First-principles data

r2SCAN+rVV10 gives a 6-atom Ru cluster on bare monoclinic WO3(001) (lowest form found, unreacted with the surface) (remark: this method missed its lab check; an atom lies within the surface) a ΔE for detaching one adatom to infinite separation on the surface of 1.41 eV.
LAK on r2SCAN geometries predicts that an In atom (neighbours O at 2.00, 2.05, 2.07 and 2.19 Å; nearest metal In at 3.13 Å; 2.56 Å from the defect) at an O vacancy (charge +2; the missing O was bonded to 4 In; nearest metals In at 2.2 Å, In at 2.6 Å, In at 2.7 Å, In at 2.8 Å and In at 3.6 Å) in In$_2$O$_3$ in the amorphous phase (remark: such values missed their lab check, which had only other elements; a learned potential made the glass; includes a lasting rearrangement of the glass) has a QCC C_Q for In-115 of 282 MHz and an EFG tensor asymmetry of 0.65.
PBEsol predicts that Re_4 cluster adsorbed on a freestanding MoS$_2$ monolayer with a top-side S vacancy concentration of 1/16 (minimum-energy configuration found, non-reacted with the surface) (remark: the same calculation in r2SCAN+rVV10 missed its lab check; rests on an intact structure that is metastable against reacting with the surface) has an energy per atom relative to the bulk metal of 2.66 eV and a binding energy per atom relative to free atoms (positive = bound) of 6.13 eV.
RPBE//rev-vdW-DF2 gives the elementary step SiH$_4$* → H* + SiH$_3$* on an Si-terminated MnP-type RhSi(011) slab (lattice setting b < a < c) carrying 15.2 preadsorbed Si per nm² (cell cross-section 1.58 nm^2) (remark: the reactant is unbound in this method, so this means little) a transition-state energy relative to the adsorbed reactant of 0.81 eV.
harmonic transition-state theory on r2SCAN+rVV10//rev-vdW-DF2 gives the reaction Ni(tmeda)Cl2* → Ni(CH3N(CH3)CH2CHN(CH3)CH3)Cl2* + H* on Al/Ni-terminated NiAl(110) precovered with 5.5 C2H5 per nm² (1.64 nm² cell, tmeda: tetramethylethylenediamine) (remark: the same calculation in rev-vdW-DF2 missed its lab check on clean surfaces' barriers; the layer has a lower arrangement that the search missed; the layer rearranges into a higher form than its reference, and a lower one may exist; the search may have missed a lower arrangement of the layer; the barrier may be too low, as DFT didn't follow the whole path; only an estimate, as no saddle converged; may be too fast, as any rise to the separated fragments isn't counted; may be bound too weakly, as this method favours another spin) a log10 of the forward rate constant in s⁻¹ at 200 °C of -11.7, a log10 of the forward rate constant in s⁻¹ at 300 °C of -7.0, a log10 of the forward rate constant in s⁻¹ at 400 °C of -3.8 and a log10(s$_r$) at 300 °C, with s$_r$ the reactive sticking coefficient without blocking by the layer of -18.3.
r2SCAN predicts that Gd on Ge's site in alpha-quartz GeO2 (P3121) has a shortest Gd–O separation, defect charge +3 of 2.00 Å, a displacement of Gd from the lattice site in charge state +3 of 2.15 Å, a shortest Gd–O separation, defect charge +2 of 2.09 Å, a displacement of Gd from the lattice site in charge state +2 of 1.30 Å, a shortest Gd–O separation, defect charge 0 of 2.10 Å and a displacement of Gd from the lattice site in charge state 0 of 0.50 Å.
r2SCAN predicts that one excess Nb atom in trinickel silicide (Ni$_3$Si) (Pm-3m, No. 221) (kick-out configuration on an Ni site) has a Nb Bader charge of 1.30 e, a Nb magnetic moment of 0 μB, a V$_{rel}$ of 27.8 Å3, a d$_{min}$(Nb-Ni) of 2.52 Å and a d$_{min}$(Nb-Si) of 2.66 Å.
ωB97M-V//ωB97X-D3(BJ) predicts that the exchange reaction Al(CH$_3$)$_2$Cl(g) + TiCl$_4$(g) → Al(CH$_3$)Cl$_2$(g) + Ti(CH$_3$)Cl$_3$(g) (remark: not checked against measurements) has a H(products) − H(reactants) at 298 K of -8.2 kJ/mol, a Gibbs free energy of the products relative to the reactants at 100 °C and 1 bar of -12.0 kJ/mol, a Gibbs free energy of the products relative to the reactants at 200 °C and 1 bar of -13.5 kJ/mol, a Gibbs free energy of the products relative to the reactants at 300 °C and 1 bar of -15.0 kJ/mol and a Gibbs free energy of the products relative to the reactants at 400 °C and 1 bar of -16.7 kJ/mol.
rev-vdW-DF2 predicts that CH3 adsorbed on Al-terminated RuAl(100) precovered with 1.9 tmm per nm² (1.07 nm² cell, tmm: trimethylenemethane) (remark: this method missed its lab check on clean surfaces) has a chemisorption or physisorption energy (negative if bound) of -2.40 eV and a weakening of adsorption relative to the clean surface (positive if weaker) of -0.05 eV.
r2SCAN+rVV10 gives a loss peak (mostly the antisymmetric Si-O stretch of O bonded to two Si) in the infrared difference spectrum (after less before, reacting groups only, field normal to the surface, 20 cm-1 line width) of the step Si-O-H* + HfCl4 → Si-O-HfCl3* + HCl (earlier: SiCl4 binds at O-H and loses Cl as HCl, then H2O replaces the grafted group's Cl with OH, releasing HCl (three times)) on Q³ α-cristobalite SiO$_2$(101) surface (4.9 SiOH nm⁻²) (supercell cross-section 1.6 nm²) (remark: not checked against measurements; the product may have lower forms) a decrease in IR intensity per cell (single-line equivalent, matched by peak height) of 53 km/mol.
r2SCAN gives an O atom (bonded to 3 In; 3.01 Å from the defect) at interstitial H (charge +1; as a hydroxyl; nearest metals Zn at 2.5 Å, In at 2.7 Å, Zn at 2.7 Å, In at 2.8 Å and Ga at 3.1 Å) in amorphous In-Ga-Zn oxide (In:Ga:Zn = 2:3:1) (remark: not checked against measurements; a learned potential made the glass; includes a lasting rearrangement of the glass; without the cell's charged background, about 0.2 eV higher per unit of positive charge; with the core hole its sign may differ) an initial-state O 1s core-level binding energy shift relative to the O average in the defect-free film of -0.57 eV and a defect-induced initial-state shift in the O 1s binding energy of the same atom of 0.04 eV.
DD-r2SCAN gives Ge on C's site next to interstitial C in C (Fd-3m) (in its lowest form at each charge) (remark: the spin is unsure) a relaxation volume of the defect with charge 0 of 21.3 Å3, a lowest (most negative or least positive) strain derivative of the formation energy among defect orientations, (001) biaxial tension, q = 0 of -1305 meV/%, an upper bound over defect orientations of the formation energy change per unit tensile biaxial strain in the (001) plane, defect charge 0 of -723 meV/%, a strain sensitivity of the defect formation energy under [110] uniaxial tensile stress, signed minimum over orientations (q = 0) of -693 meV/% and a strain derivative of the defect formation energy for uniaxial stress along [110] (tensile strain positive), charge state 0, maximum over defect orientations of -337 meV/%.
HSE06 (partly with r2SCAN force constants) + T-matrix and Boltzmann transport predicts that a Na substitutional on B (Na$_\text{B}$) in cubic boron arsenide (q = -2, Na relaxed into a vacancy–Na_i-like complex, phonon–electron scattering omitted, n$_{def}$ = 1 × 10^20 cm^-3) (remark: the same calculation in r2SCAN missed its lab check on dopants that give free carriers; from a small supercell, whose images affect the defect strongly; rough, as a distortion around the defect is nearly unstable) has an average phonon-defect scattering rate at 1.5 THz due to force-constant changes only of 2.2 ns⁻¹, an average phonon-defect scattering rate at 2 THz due to force-constant changes only of 18 ns⁻¹, an average phonon-defect scattering rate at 3 THz due to force-constant changes only of 73 ns⁻¹, an average phonon-defect scattering rate at 4 THz due to force-constant changes only of 140 ns⁻¹, an average phonon-defect scattering rate at 6 THz due to force-constant changes only of 100 ns⁻¹ and an average phonon-defect scattering rate at 8 THz due to force-constant changes only of 94 ns⁻¹.
PBEsol on r2SCAN geometries gives Au diffusion by exchange with a vacancy in TiTaN$_2$ (I4$_1$/amd, No. 141) (alloy with ordered site occupancy, diffusing atom at a N lattice site, forming a pair with a missing N atom) (remark: not checked against measurements; activation energies built on it missed their lab check) an E$_m$ along [010] of 2.94 eV, an upper bound on the 3D migration barrier of 3.03 eV and a highest saddle-point energy for solute jumps, relative to the most stable solute–vacancy pair of 2.37 eV.
r2SCAN ΔSCF on r2SCAN+rVV10 geometries predicts that a surface O atom (bonded to H and Zn, and to In of the adsorbate; donating an H bond to O; 0.6 Å above the adsorbate-free surface's top heavy atom) beside the adsorbed product of the step O-H* + In(NMe2)3 → O-In(NMe2)2* + HNMe2 on hydroxylated wurtzite ZnO(0001) surface with 5.6 OH per nm² in bridge sites (at a coverage of 0.92/nm²) (remark: its lab check passed, but had no case like this; the slab has an unscreened polarization field; the product may have lower forms) has an O 1s core-level shift from the substrate line (final-state part only) of 0.93 eV.
LC-ωPBE-D3(BJ)/SMD//B3LYP-D4 gives the aqueous oxidation of the Si-Si bond of SiH(OSiH3)(SiH3)-SiH3 (a cluster model of silicon's native oxide) by H2SO5 (3 explicit H2O added, c(etchant) = 1 mol/L, etchant parts already associated, alternative path other than the lowest, one-step oxidation) (remark: this method missed its lab check) a ΔG‡(25 °C, largest rise from reactants or any earlier minimum) of 134.7 kJ/mol.